Crystal & Case & Method & Remark & Initial-state adsorption energy E_ads (negative values indicate binding) [eV] & Energy of reaction, separated reactants to product [eV] \\
\hline
H-terminated Si(100)-(2×1), one H per dimer atom & etch step (*Si)2(*SiH)SiF + HF(g) → (*Si)2SiF2 + *SiH2 (HF breaking the Si-Si dimer bond; biaxially strained by -2%), simulation cell with a 1.14 nm² cross-section parallel to the surface & HSE06-D3(BJ)//r2SCAN+rVV10 & not checked against measurements & -0.32 & -1.31 \\